compound  space group  method  formation energy [eV per atom]
CsRb2Au3SbAs  R3m  OFR2  -0.51